## Mg₄ZnSe₅ (R3m)
r2SCAN meta-GGA results
calculated band gap: 2.54 eV

## WMnCoGa (I4/mmm)
r2SCAN meta-GGA results
transverse speed of sound in a polycrystal: 2.821 km/s
elastic Debye temperature: 406.2 K

## L10 AuCu (P4/mmm), -2.4% uniaxial deformation along [001]
DFT-LDA results
density of states within about 0.2 eV of the Fermi level: 0.292 states/eV per atom

## Mg₂HgZn₃Te₆ (P3m1)
SevenNet-l3i5 (machine-learned potential) results
lowest optical phonon at the zone centre (negative if imaginary): 19.19 cm⁻¹

## LaYSe4 (C2/m)
DFT-LDA results
remark: doubtful: it includes the strain energy of another functional's geometry
energy of formation: -1.62 eV/atom

## BiSb₃STe₅ (Pm)
MACE-MPA-0+D3(BJ) (machine-learned potential) results
lowest optical phonon at the zone centre (negative if imaginary): 40.79 cm⁻¹

## LuAl₂GaN₄ (Pmm2)
DFT (PBEsol) results
transverse speed of sound in a polycrystal: 3.411 km/s
elastic Debye temperature: 496.3 K

## WMoPt₄ (P4/mmm), +0.8% uniaxial deformation along [001]
TPSS results
calculated band gap: 0.00 eV